Calculated properties

compound & space group & method & remark & energy of mixing from La3Ni4Ga2 and La3Ni4In2 in the C2/m structure [meV/atom] \\
\hline
La3Ni4InGa & Cm & SOGGA & doubtful: it includes the strain energy of another functional's geometry & 1.625 \\